First-principles data

clean Cu(111) single-crystal surface, ordered monolayer of the thiol C12H26S (R-SH → RS* + ½ H2, R = dodecyl), coverage 5.21 molecules nm⁻², 2 per surface cell | optB88-vdW on rev-vdW-DF2 geometries (remark: not checked against measurements; without the metal adatoms that real thiolates bind) | reaction energy per molecule relative to the uncoated surface and gas-phase molecules (negative = favorable) -2.44 eV
clean Ru(0001) single-crystal surface, ordered monolayer of the phosphonic acid C10H6F17O3P (R-PO(OH)2 → RPO3* + H2, R = 1H,1H,2H,2H-perfluorodecyl), coverage 2.65 molecules nm⁻², 1 per surface cell | rev-vdW-DF2 (remark: not checked against measurements) | reaction energy per molecule relative to the uncoated surface and gas-phase molecules (negative = favorable) -2.50 eV | monolayer formation energy per unit area from the uncoated surface and the gas (negative if favourable) -6.6 eV/nm² | bare-surface work function Φ0 5.35 eV
clean Mo(110) single-crystal surface, ordered monolayer of the thiol C12H23F3S (R-SH → RS* + ½ H2, R = 12,12,12-trifluorododecyl), coverage 4.77 molecules nm⁻², 1 per surface cell | rev-vdW-DF2 (remark: not checked against measurements) | reaction energy per molecule relative to the uncoated surface and gas-phase molecules (negative = favorable) -3.38 eV | monolayer formation energy per unit area from the uncoated surface and the gas (negative if favourable) -16.1 eV/nm² | bare-surface work function Φ0 4.83 eV
clean Ta(110) single-crystal surface, ordered monolayer of the carboxylic acid C9H18O2 (R-COOH → RCOO* + ½ H2, R = octyl), coverage 3.72 molecules nm⁻², 2 per surface cell | optB88-vdW on rev-vdW-DF2 geometries (remark: not checked against measurements; a carboxylate has bent over, and binds through its carbon too) | reaction energy per molecule relative to the uncoated surface and gas-phase molecules (negative = favorable) -4.31 eV